First-principles data

PW91 run on InSe, ultrathin sheet, ε_biax = +0.75% in plane finished: electron affinity = 4.40 eV
PBE+D3(BJ) run on GaS, ultrathin sheet finished: electron affinity = 3.70 eV
r2SCAN meta-GGA run on CdI2, sheet finished: electron affinity = 3.77 eV
HSE06 hybrid DFT run on BiSBr, ultrathin sheet finished: electron affinity = 4.86 eV
r2SCAN meta-GGA run on HfSnS4, sheet, on the lattice of TiSnS4 finished: electron affinity = 6.09 eV
HSE06@PBE run on ordered GaTe0.5Se0.5, ultrathin sheet, uniaxial strain ε_xx = -1%, x ∥ shortest lattice vector (remark: doubtful) finished: electron affinity = 4.05 eV
DFT (PBEsol) run on GaSe, ultrathin sheet, ε_biax = -0.8% in plane finished: electron affinity = 3.63 eV
DFT (PBE) run on PbO, sheet, +1% biaxial strain in its plane finished: electron affinity = 1.73 eV
PW91 run on ordered W0.5Mo0.5S2, ultrathin sheet finished: electron affinity = 4.26 eV
r2SCAN meta-GGA run on AlCl3, ultrathin sheet, ε_biax = +1% in plane finished: electron affinity = 1.98 eV
DFT (PBEsol) run on GeSe, ultrathin sheet, ε_biax = +1.5% in plane finished: electron affinity = 3.54 eV
WC run on ordered In0.5Ga0.5Se, ultrathin sheet (remark: doubtful) finished: electron affinity = 4.34 eV
DFT-LDA run on GeBi2Se2Te2, ultrathin sheet (remark: doubtful) finished: electron affinity = 4.22 eV
PBE0@PBE run on In4Ga2Se5S, ultrathin sheet, ε_biax = -1.5% in plane (remark: doubtful) finished: electron affinity = 3.43 eV
HSE06@PBE run on WMoSe3Te, ultrathin sheet (remark: doubtful) finished: electron affinity = 3.68 eV
DFT (PBEsol) run on TlGaS2, ultrathin sheet (remark: doubtful) finished: electron affinity = 4.41 eV
SCAN run on Sn3GeSSe7, sheet, +2% biaxial strain in its plane (remark: doubtful) finished: electron affinity = 5.57 eV
rSCAN run on ordered Cd0.5Zn0.5Cl2, ultrathin sheet finished: electron affinity = 3.45 eV
r2SCAN meta-GGA run on ScSbSeTe2, ultrathin sheet (remark: doubtful) finished: electron affinity = 4.68 eV
DFT (PBEsol) run on Mo2Se2STe, sheet (remark: doubtful) finished: electron affinity = 3.61 eV
DFT (PBEsol) run on MoTe2, sheet, +1.5% uniaxial strain in its plane, at right angles to a shortest lattice vector finished: electron affinity = 3.74 eV
RPBE run on HgGeTe2, ultrathin sheet, ε_biax = -1.2% in plane (remark: doubtful) finished: electron affinity = 4.89 eV
HSE06 hybrid DFT run on CoNbS4, sheet (remark: doubtful: the step to a band edge, which was taken from another method's bands, may not hold here) finished: electron affinity = 4.98 eV
TPSS run on BiInSe3, ultrathin sheet, ε_biax = +0.75% in plane (remark: doubtful) finished: electron affinity = 4.61 eV
HSE06@PBE run on ordered W0.5Mo0.5Te2, ultrathin sheet, ε_biax = +0.8% in plane (remark: doubtful: the k-points may have missed a band edge, or a crossing of bands) finished: electron affinity = 3.52 eV
DFT-LDA run on Sb2Se2Te, sheet (remark: doubtful) finished: electron affinity = 4.96 eV
DFT (PBE) run on BiSbSTe2, sheet, -1% biaxial strain in its plane finished: electron affinity = 4.27 eV
r2SCAN meta-GGA run on ZrSSe, ultrathin sheet, ε_biax = +2% in plane (remark: doubtful) finished: electron affinity = 5.14 eV
DFT (PBEsol) run on ordered Hf0.5Zr0.5O2, ultrathin sheet finished: electron affinity = 3.36 eV
PBE0@PBE run on WSSe, ultrathin sheet, ε_biax = -0.8% in plane (remark: doubtful) finished: electron affinity = 3.37 eV
DFT (PBEsol) run on WSeTe, ultrathin sheet, uniaxial strain ε_xx = +0.75%, x ∥ shortest lattice vector (remark: doubtful) finished: electron affinity = 3.89 eV
DFT (PBEsol) run on ScTeCl, ultrathin sheet finished: electron affinity = 4.98 eV